Simulation summary

| crystal | case | theory | remark | quadrupole coupling eQVzz/h of ⁹¹Zr [MHz] |
|---|---|---|---|---|
| monoclinic zirconia | (V_O + Si_Zr) complex, charge +1, spin 1/2, on the O site with 3 Zr at a mean 2.09 Å, about C1 symmetry, nucleus: Zr with 6 O at 2.04 to 2.35 Å, 3.82 Å from the atom with the most spin | PBEsol on HSE06 geometries | not checked against measurements; this charge is never the stable one | -58.5 |